- chalcopyrite P2SnZn in I-42d: HSE06 computed electronic band gap 1.69 eV [expt.: band gap = 1.45 eV (chalcopyrite)]
- Ag3NOF10 in P1: HSE06 computed electronic band gap 2.47 eV
- CdMg4S5 in R-3m: HSE06 computed electronic band gap 2.94 eV
- B2BaHfO6 in R-3: HSE06 computed electronic band gap 6.61 eV
- CsIr3Te8 in Cm, no spin: r2SCAN computed electronic band gap 0.00 eV
- Ba3Lu2YInO9 in R3: HSE06 computed electronic band gap 4.76 eV
- Li5Si2B12 in P21/m: HSE06 computed electronic band gap 0.00 eV
- MoN4Si in R3m: G0W0 with spin-orbit coupling computed electronic band gap 2.39 eV
- BiScO3 in R3c: HSEsol computed electronic band gap 4.30 eV
- AsBeGaTe in P3m1: DD-RSH-CAM with spin-orbit coupling computed electronic band gap 1.10 eV
- Ag4Cd7La in I4_1/a: r2SCAN computed electronic band gap 0.00 eV
- BiCdMgSb3 in P1: r²SCAN+rVV10 computed electronic band gap 0.79 eV